DFT results

At the rev-vdW-DF2//r²SCAN+rVV10 level, the etch step (*O)SiF3 + HF(g) + H2O(g) → *OH + H2O(g) + SiF4(g) (HF breaking the last Si-O back bond, with H2O as the proton's relay) on α-cristobalite SiO2(101) with 4.9 single silanols per nm² (1.63 nm² cell) (remark: r2SCAN+rVV10 missed its lab check on barriers; a barrierless path may exist; a higher saddle may lie on the way; the saddle covers only a later part of the step; the saddle covers only part of the step) shows an activation energy from the adsorbed state of 0.57 eV, an E_TS (relative to separated reactants) of -0.72 eV, a reverse activation energy relative to the adsorbed products of 0.33 eV and a largest forward energy span between any two states of the reaction profile, including desorption of 1.27 eV.